DFT results

Q: What does r2SCAN+rVV10 give for WSn2ReS8 (space group P3m1)?
A: The calculated band gap is 0.00 eV.